Calculated properties

| compound | symmetry | case | functional | result |
|---|---|---|---|---|
| V₂O₅H₂ | No. 12 | - | r²SCAN+U+rVV10 | average self-force constant of V 374 N/m; average self-force constant of O 283 N/m; average self-force constant of H 195 N/m |
| chalcopyrite InCuTe₂ | - | 3d core orbital of indium, reference: indium, in space group 139 | r2SCAN meta-GGA | VBM-referenced binding energy (BE) 444.72 eV; core-electron binding energy shift (ΔCEBE) 0.82 eV; core-level shift in the initial-state approximation 0.36 eV; final-state contribution to the core-level shift 0.47 eV |